r²SCAN-D4//ωB97X-D3(BJ) predicts that the encounter complex in the gas-phase protolytic reaction of Ti(CH3)Cl3 with CH3OH yielding Ti(CH3O)(CH3)Cl2 and HCl (singlet state) (remark: not checked against measurements) has a relative enthalpy at 298 K (vs. separated reactants) of -43.2 kJ/mol.
r²SCAN predicts that a pair of carbon and oxygen interstitials in RuAl (Pm-3m, cubic) (CsCl structure type, 108 lattice sites, pair separation 3.66 Å, no common host nearest neighbours, C with 2 Al and 4 Ru nearest neighbours, O with 2 Al and 2 Ru) (remark: not checked against measurements) has a binding energy (positive for attraction) of -0.127 eV.
HSE predicts that a beryllium substitutional on gallium (Be_Ga) in monoclinic Ga2O3 (charge 0, spin 1/2, on the Ga site with 4 O at a mean 1.84 Å, about Cs symmetry, nucleus: Be with 3 O at 1.60 to 1.65 Å, part of the defect, 1.98 Å from the atom with the most spin) has a ⁹Be hyperfine tensor principal value of least absolute size of 0.04 MHz, an intermediate-magnitude principal ⁹Be hyperfine value of 3.07 MHz and a ⁹Be hyperfine tensor principal value of greatest absolute size of 3.11 MHz.
B3LYP-D4/C-PCM predicts that the second transition state in the aqueous cleavage of the Zn-O bond of Zn(OH)(H2O)2-OSn(OH)3 (a cluster model of an oxide of In, Ga, Zn or Sn, such as IGZO or ITO) by HF with H3O⁺ (3 further explicit waters, etchant at 1 mol/L, its parts already together, a path on which the metal first binds the new group; at this point: H transfer) has an imag. freq. (abs. value) of 494 cm^-1.
RPBE gives diffusion of the pair of substitutional S and a vacancy on Al sites along the Σ3 (112)[1-10] symmetric tilt grain boundary in CsCl-type RhAl (remark: not checked against measurements) a segregation energy referenced to the identical defect in bulk RhAl (negative values favor segregation) of -0.98 eV.
r²SCAN gives In2O3 (Ia-3) with P on 6.25% of the In sites (1.9×10²¹ cm⁻³) (periodic array of neutral dopants, site beside 6 O, at the undoped r2SCAN lattice, site symmetry 2, no spin-orbit coupling) (remark: the same calculation in HSE06 missed its lab check; the host is distorted throughout the cell) a ΔEBM (pristine host, rigid-band model, equal electron density) of 2.334 eV, an optical effective mass m*_opt from rigidly filling the undoped host's conduction band with as many electrons of 0.732 m₀ and a rigid-band unscreened plasma energy of the pristine host at equal electron density of 2.68 eV.
PBEsol on HSE06 geometries gives Ga on Mg's site next to a vacancy of Mg in MgO (Fm-3m) (charge +1, spin 1, about C2v symmetry, nucleus: O with 5 Mg at 2.02 to 2.06 Å, 3.06 Å from the atom with the most spin, mean of 2 alike) an isotropic ¹⁷O HFCC of -2.51 MHz, an A_dip(¹⁷O) (A∥ = A_iso + 2A_dip) of -4.32 MHz, a ¹⁷O quadrupole coupling constant of -0.66 MHz and a N↑ − N↓ in the atom's Voronoi cell of 0.118 electrons.
r²SCAN+rVV10 gives an isolated slab with 6 metal-atom layers built from bulk P21/c HfO2 in the (-111) orientation (with 2 H2O taken up on each face, doped with 1 Si for Hf per 44 Å² cell, dopants in the second cation layer) (remark: not checked against measurements) a mean bond-vector displacement upon doping in cation plane 1 from the face nearest the dopants of 0.31 Å, a mean bond-vector displacement upon doping in cation plane 2 from the face nearest the dopants of 0.63 Å, a mean bond-vector displacement upon doping in cation plane 3 from the face nearest the dopants of 0.14 Å, a mean bond-vector displacement upon doping in cation plane 4 from the face nearest the dopants of 0.06 Å, a mean bond-vector displacement upon doping in cation plane 5 from the face nearest the dopants of 0.02 Å and a mean bond-vector displacement upon doping in cation plane 6 from the face nearest the dopants of 0.01 Å.
PBEsol on r²SCAN geometries predicts that potassium diffusion via vacancies in Ru2Al3 (I4/mmm, tetragonal) (on the Ru sublattice, in a pair with one Ru vacancy) (remark: not checked against measurements; activation energies built on it missed their lab check) has an in-plane migration barrier, (001) plane of 4.23 eV, an upper bound on the 3D migration barrier of 8.09 eV and a highest saddle-point energy for solute jumps, relative to the most stable solute–vacancy pair of 4.23 eV.
optB88-vdW//rev-vdW-DF2 gives Cu(P(CH3)3)Cp adsorbed on Cu(111) (remark: the same calculation in rev-vdW-DF2 missed its lab check on binding energies) a ΔG of adsorption at 200 °C and a pressure of 10 Pa, harmonic adsorbate model of -0.56 eV, a ΔG of adsorption at 300 °C and a pressure of 10 Pa, harmonic adsorbate model of -0.29 eV and a ΔG of adsorption at 400 °C and a pressure of 10 Pa, harmonic adsorbate model of -0.03 eV.
HSE06 ΔSCF on r²SCAN+rVV10 geometries gives an O atom (in C5CrO5; bonded to C; 2.7 Å above the adsorbate-free surface's top heavy atom; one of 4 alike) of the adsorbed product of the step Cr(CO)6 → Cr(CO)5* + CO on hydroxylated (0001) surface of α-Al2O3 with a bridging OH density of 15.3 nm⁻² (adsorbed at an areal density of 0.73/nm²) (remark: its lab check passed, but had no case like this; the product may have lower forms) an O 1s core-level binding energy (CLBE, from the surface's pre-adsorption vacuum level, aligned to one measured peak) of 537.86 eV and an O 1s chemical shift referenced to the substrate's own O 1s line of 3.71 eV.
harmonic transition-state theory on r²SCAN+rVV10//rev-vdW-DF2 gives the splitting of surface-bound N2H4 into 2 surface-bound NH2 fragments on molybdenum(110) with a pre-existing chlorine coverage of 5.3 atoms per nm² (simulation cell of 1.12 nm² in the surface plane) (remark: the same calculation in rev-vdW-DF2 missed its lab check on clean surfaces' barriers; the layer rearranges into a higher form than its reference, and a lower one may exist) a log10 of the forward rate coefficient in s⁻¹ at 200 °C of 10.2, a log10 of the forward rate coefficient in s⁻¹ at 300 °C of 10.7, a log10 of the forward rate coefficient in s⁻¹ at 400 °C of 11.1 and a log10 of the reverse reaction rate per site in s⁻¹ at unit coverages and 300 °C of -10.9.
PBE0-D3(BJ)/SMD//B3LYP-D4 with no outer waters and a literature proton hydration energy predicts that the reaction of [Ru(OH)4(H2O)2] with HSO4⁻ and H⁺ in water to give [RuO(SO4)(H2O)4] and H2O (ligand, in any protonation state: sulfate) (remark: not checked against measurements, and ωB97M-V/SMD's mean absolute error on binding constants is 9.3 log units) has a logarithmic equilibrium constant log K at 25 °C of 8.9.
r²SCAN molecular dynamics gives the recoil ejection of SiBr from the surface of clean Si(100)-p(2×2) buckled-dimer surface after addition of 0.8 HBr per nm² (17.86 eV center-of-mass recoil of SiBr along the outward normal, with its Si atom 2.09 Å below the highest atom and 3 Si-Si bonds to the substrate, cell area 1.18 nm², T = 0 K, one trajectory) a change in potential energy ΔU at t = 74.77 fs of 8.12 eV, a change in potential energy ΔU at t = 89.33 fs of 8.97 eV, a change in potential energy ΔU at t = 102.41 fs of 9.48 eV and a change in potential energy ΔU at t = 115.61 fs of 9.80 eV.
r²SCAN gives diffusion of the interstitial O along the coincidence interface of tetragonal MoSi2(110) with Si-terminated 3C-SiC(111) (4:9 coincidence cell, rotation angle 0.1°, SiC strained by -2% and -2.3%) (remark: this method missed its lab check; an idealized interface) a segregation energy referenced to the identical defect in bulk MoSi2 (negative values favor segregation) of -4.56 eV.
transition-state theory on r²SCAN+rVV10 predicts that the etch step (*N)2SiF2 + HF(g) + HF(g) → (*N)SiF3 + *NH + HF(g) (HF breaking the Si-N back bond, with a second HF as the proton's relay; once the site has reacted with 1 HF; the site also has a dative bond to *NH2) on β-Si3N4(0001) (F: 6.0 nm⁻², NH: 6.0 nm⁻²) (periodic slab with a lateral area of 1.50 nm²) (remark: this method missed its lab check on barriers; a higher saddle may lie on the way; a lower path may exist) has a log base 10 of the per-second reaction rate constant of the adsorbed species at 25 °C of -11.8, a log base 10 of the per-second reaction rate constant of the adsorbed species at 250 °C of -1.7 and a log base 10 of the per-second reaction rate constant of the adsorbed species at 600 °C of 3.7.
PBEsol on HSE06 geometries predicts that Mg on Al's site next to Zn on Al's site in wurtzite AlN (P63mc) (charge 0, spin 1, about Cs symmetry, nucleus: N with 2 Al at 1.88 Å, 1 Mg at 2.06 Å and 1 Zn at 2.06 Å, with the most spin) has a ¹⁴N Fermi contact hyperfine constant of 5.65 MHz, a dipolar hyperfine coupling T of ¹⁴N (A∥ = A_iso + 2T) of 7.01 MHz, a ¹⁴N nuclear quadrupole coupling constant of 3.08 MHz and a N↑ − N↓ in the atom's Voronoi cell of 0.509 electrons.
LDA predicts that planar-constrained hexagonal h-GaN with 16.7% of the cations replaced by Zn and 16.7% by Ge (unstressed, disorder represented by a single Ga32Zn8Ge8N48 quasirandom cell) (remark: not checked against measurements) has a unit-cell dimension a of 3.281 Å and a lattice constant c of 4.673 Å.
r²SCAN predicts that Cl on O's site in amorphous In-Ga-Zn oxide (In:Ga:Zn = 5:1:6) (at an O site originally bonded to Ga at 1.82 Å, In at 2.13 Å, In at 2.19 Å, Fermi level at the conduction band minimum, against ½Cl2 and ½O2) (remark: a learned potential made the glass; not checked against measurements; one site in one model; the ion has left its site, so it's more like an interstitial near a neutral vacancy; in a larger cell the conduction band may take its electrons; includes a lasting rearrangement of the glass) has an E_f (q = -1) of 3.85 eV.
binary-encounter-Bethe (BEB) theory on G0W0 levels//ωB97X-D3(BJ) gives gaseous BHMe2 (name: dimethylborane) (remark: this method missed its lab check) a maximum total electron-impact ionization cross section of 8.82 Å².
r²SCAN+rVV10 gives perovskite BaTiO3 with 1 Sc and 1 Nb both substituting for Ti per 8 formula units (lowest-energy configuration found, zero stress, space group Cm, pseudocubic axes with a ≤ b ≤ c) (remark: not checked against measurements; the cell is polar, so this may be a frozen ferroelectric's response; includes local shifts around the defects) a point-charge polarization with formal ionic charges of 19.3 μC cm⁻².
HSE06 on r²SCAN geometries gives an O atom (bonded to 2 In and 1 Ga; 2.91 Å from the defect) at an O vacancy with one H 4.2 Å away (charge -1; as H on metal; the missing O was bonded to 2 In and 2 Ga; the metals nearest to the vacant site are In at 1.6 Å, Zn at 1.8 Å, Ga at 1.9 Å, Ga at 3.1 Å and Ga at 3.6 Å) in a-In–Ga–Zn–O with cation ratio In:Ga:Zn = 2:3:1 (remark: such values missed their lab check; a learned potential made the glass; it may ionize in a larger cell; metals trap two of the electrons, and in HSE06 such forms are almost never as stable as charge +1) a ¹⁷O NMR quadrupolar coupling parameter C_Q of 5.32 MHz.
HSE predicts that Ge on Sb's site in Al4Sb3As (P-43m) (an ordered alloy) (remark: spin-orbit coupling matters here, and is left out; may be too deep; not checked against measurements) has a transition level ε(0/−) measured from the VBM of 0.22 eV and a transition level ε(0/−) measured down from the CBM of 1.20 eV.
HSE gives a phosphorus substitutional on magnesium (P_Mg) in MgZnO2 (Pmc2_1, orthorhombic) (chemically ordered alloy) (remark: may be too deep; the host's gap may be too narrow; a less sure level) a transition level ε(3+/2+) measured from the VBM of 3.11 eV, a transition level ε(3+/2+) measured down from the CBM of 0.75 eV, a transition level ε(2+/+) measured from the VBM of 3.38 eV and a transition level ε(2+/+) measured down from the CBM of 0.48 eV.
HSE predicts that Mn on Zr's site in monoclinic ZrO2 (P21/c) (net spin 1 μB at charge +2 and 2 μB at charge +1) (remark: the spin is unsure; may be a broken-symmetry spin state) has a total mass-weighted distortion ΔQ (+2/+1) of 2.36 amu^½ Å and a ΔR_max between charge states +2 and +1 of 0.26 Å.
ωB97M-V/SMD//B3LYP-D4 gives H2PO4⁻-mediated Si–O cleavage of Si(OH)3-OGe(OH)3, a cluster model of oxidized SiGe, in aqueous solution (3 additional explicit water molecules, 1 M etchant, associative mechanism) (remark: this method missed its lab check) a ΔEel(separated reactants → reactant complex) of -80.3 kJ/mol, a TS1 electronic energy relative to the free reactants (Si-O bond forms) of -54.6 kJ/mol, an Eel(adduct intermediate) − Eel(separated reactants) of -65.8 kJ/mol, a ΔEel(TS2, Si–O cleavage + 2 H transfers) vs. separated reactants of -21.7 kJ/mol and a relative electronic energy of the product complex (separated reactants set to zero) of -69.3 kJ/mol.
LAK on r²SCAN geometries predicts that an In atom (bonded to 5 O; 3.85 Å from the defect) at an O vacancy with one H 2.7 Å away (charge -1; as H on metal; the missing O was bonded to 2 In and 1 Ga; the metals nearest to the vacant site are In at 1.5 Å, Ga at 1.7 Å, In at 2.9 Å, Zn at 3.2 Å and In at 3.3 Å) in a-In–Ga–Zn–O with cation ratio In:Ga:Zn = 3:1:1 (remark: such values missed their lab check, which had only other elements; a learned potential made the glass; metals trap two of the electrons, and in HSE06 such forms are almost never as stable as charge +1; includes a lasting rearrangement of the glass) has an indium-115 quadrupolar coupling C_Q of 317 MHz.
HSE06 on r²SCAN geometries predicts that an O atom (bonded to 3 In and 1 Ga; 3.68 Å from the defect) at an O vacancy (charge +2; the missing O was bonded to 2 In and 1 Zn; nearest metals Zn at 2.2 Å, In at 2.3 Å, In at 2.9 Å, Ga at 3.0 Å and In at 3.6 Å) in a-In–Ga–Zn–O with cation ratio In:Ga:Zn = 10:1:1 (remark: such values missed their lab check; a learned potential made the glass) has a ¹⁷O NMR quadrupolar coupling parameter C_Q of 3.13 MHz.
HSE06 band edges on the r²SCAN+rVV10 line-up gives the short-circuited Zr(0001)/Pca2_1-HfO2(001)/Zr(0001) heterostructure (8-cation-plane film, Zr (hcp) strained to match, abrupt contacts, single-domain state, P vs. cubic fluorite) (remark: this method missed its lab check; the electrode is strained by up to 7.1%; an electrode reconstructed) an electron barrier height for polarization directed away from the interface of 1.50 eV, an EC − EF at the interface that the polarisation points towards of 1.73 eV, a hole Schottky barrier height with polarization pointing away from the interface of 4.64 eV and a φBp at the interface where P points from the film into the electrode of 4.41 eV.
transition-state theory with Eckart tunneling on ωB97M-V//ωB97X-D3(BJ) predicts that the gas-phase abstraction Al(C2H5)3 + Br → Al(C2H4)(C2H5)2 + HBr (remark: overstated, as the saddle lies below the reactants; the pair may be trapped as a complex) has a log10(k∞/cm³ molecule⁻¹ s⁻¹) at 100 °C of -13.2, a log10(k∞/cm³ molecule⁻¹ s⁻¹) at 200 °C of -13.1, a log10(k∞/cm³ molecule⁻¹ s⁻¹) at 300 °C of -12.9 and a log10(k∞/cm³ molecule⁻¹ s⁻¹) at 400 °C of -12.8.
harmonic transition-state theory on RPBE//rev-vdW-DF2 gives bond scission Si3H8* → SiH3SiHSiH3* + H* on Ni/Si-terminated NiSi(111) bearing 1.9 coadsorbed dimethylaminopropoxide (dmap) per nm² (1.54 nm² cell, dmap: 1-dimethylamino-2-propoxide) (remark: the layer rearranges into a lower form than its reference; the layer has a lower arrangement that the search missed) a log10 of the reverse reaction rate per site in s⁻¹ at unit coverages and 300 °C of 2.0.
r²SCAN+rVV10 + spin-orbit coupling predicts that OH on S's site in free-standing monolayer WSSe (Janus 2H) (remark: such values missed their lab check) has a transition level ε(+/0) measured from the VBM of 1.08 eV, a transition level ε(+/0) measured down from the CBM of 0.50 eV, a CTL (+1/0) w.r.t. vacuum of -4.35 eV, a transition level ε(0/−) measured from the VBM of 1.86 eV, a transition level ε(0/−) measured down from the CBM of -0.28 eV and a CTL (0/-1) w.r.t. vacuum of -3.57 eV.